Simulation summary

* a free-standing (101) film of 12 cation layers cut from polar orthorhombic (Pca21) ZrO2, polar axis c, 1×2 cell, with 1 × (O²⁻ added on the positive face and O²⁻ taken off on the negative face) per 74 Å² cell: r²SCAN+rVV10 (remark: the same calculation in HSE06 missed its lab check; the k-mesh can miss a band edge) bulk-referenced IP on the positive side of the polarization 6.91 eV, ionisation energy I from bulk E<sub>v</sub> at the surface with negative bound charge 6.32 eV
* the reaction SiHN(CH3)2* → SiN(CH3)2* + H* on Mo(321): r²SCAN+rVV10//rev-vdW-DF2 (remark: not checked against measurements) reaction energy with each species adsorbed separately -0.65 eV
* hydroxylated MgO(111) with 13.1 bridging OH per nm², reaction OH* + aniline → NHPh* + H2O (surface group's replacement), 0.91 nm² surface cell: ωB97M-V//r²SCAN+rVV10 (remark: not checked against measurements; the product isn't quite the equation's) reaction energy with both reactants and products at infinite separation 0.99 eV, reaction energy ΔE, separated reactants → adsorbed products (before desorption) 2.04 eV
* CoAl in Pm-3m, randomly placed Co vacancies, 11.8 per 100 lattice sites, or 24% of the Co sites, atoms at rest, averaged over directions: r²SCAN + Kubo-Greenwood on PBEsol geometries (remark: not checked against measurements) residual resistivity ρ<sub>0</sub> 110 uOhm cm, ratio of residual resistivity ρ<sub>0</sub> to defect content 9.3 μΩ cm per % of sites